Simulation summary

crystal, symmetry, system, functional, remark, result
orthorhombic Ga₄As₃P, #38, -, DFT (r2SCAN), -, average volume per atom 23 Å³ per atom
cubic RhAsS, #198, -, DD-RSH-CAM+SOC, -, calculated direct band gap 2.052 eV
orthorhombic W₅Cr₄V₃, #44, -, DFT (r2SCAN), -, volumetric mass density 12.85 g/cm^3; average nearest-neighbour interatomic distance 2.585 angstrom; a-axis length 4.276 angstrom; lattice parameter b 12.80 angstrom; c-axis length 6.044 angstrom; average distance from W to its 8 nearest neighbors 2.623 angstrom
cubic Al, #225, [111] axis strained uniaxially by -2.4%, WC, -, resistivity–mean free path product in the basal plane 4.854 10⁻¹⁶ Ω m²; ρλ figure of merit for c-axis transport 5.280 10⁻¹⁶ Ω m²
rhombohedral LaAsO₃, #160, -, DFT (LDA), -, εs 8
cubic InSrF₆, #225, -, DFT (LDA), -, Hill-averaged Poisson ratio 0.390
monoclinic AlGa₃P₃N, #6, -, hybrid DFT (HSE06), -, ΔH_mix relative to Ga₃AlP₄ (Pm) and Ga₃AlN₄ (Pm) 139.3 meV atom⁻¹
rhombohedral Sb₃S₂, #166, -, DFT (r2SCAN), -, average volume per atom 26 Å³ per atom
orthorhombic CaBa₃O₄, #65, -, DFT (PBEsol), -, calculated direct band gap 1.687 eV
tetragonal InLaAl₂Si, #107, -, hybrid DFT (HSE06), doubtful: it includes the strain energy of another functional's geometry, formation energy per atom -0.3 eV atom⁻¹
Ca2AgSi, Fm-3m, -, DFT (r2SCAN), -, formation energy per atom -0.4 eV atom⁻¹
cubic ZnSrCs₂Br₆, #225, -, MACE-MPA-0 (machine-learned potential), -, polycrystalline longitudinal elastic wave velocity vl 2.879 km s⁻¹; shear sound speed (polycrystalline) 1.494 km s⁻¹; θD from elastic constants 149.4 K
orthorhombic Pt₂YBa, #38, -, PET-MAD-S 1.6 (machine-learned potential), -, bulk modulus K 38 GPa
tetragonal Ru₆WNbSi₄, #139, [001] axis strained uniaxially by -0.5%, DFT (r2SCAN), -, calculated Eg 0.0 eV
trigonal Cu₃KSe₂, #164, same cell size and shape as RbCu₃Se₂, DD-r²SCANH, -, calculated Eg 2.7 eV
triclinic InBrI₂, #2, -, r²SCAN+D3(BJ), without LO-TO splitting, top zone-centre optical mode 223 1/cm
orthorhombic Ba₄SeTe₃, #47, 1.5 GPa, DFT (LDA), -, average volume per atom 38 Å³ per atom
tetragonal CdAg₂SiS₄, #121, -, DFT (LDA), -, orientationally averaged effective hole mass (harmonic average) 0.885 mₑ
rhombohedral Au₆Nb₂Ta, #166, 6 GPa, hybrid DFT (HSE06), -, average volume per atom 17 Å³ per atom
Cd5ZnS4Te2, P3m1, -, HISS, -, calculated direct band gap 1.011 eV; orientationally averaged effective hole mass (harmonic average) 0.339 mₑ
orthorhombic BiCuK₂, #63, -, r²SCAN+D4, -, orientationally averaged effective hole mass (harmonic average) 1.318 mₑ
rhombohedral In₄CdP₄Se, #160, -, PBE0+SOC, -, average volume per atom 26 Å³ per atom
CoIrGe2, Pmn21, -1% uniaxial strain along [010], DFT (r2SCAN), without LO-TO splitting, top zone-centre optical mode 286 1/cm
NbVB2, Pmc21, -, PET-OMat-S (machine-learned potential), without LO-TO splitting, top zone-centre optical mode 718 1/cm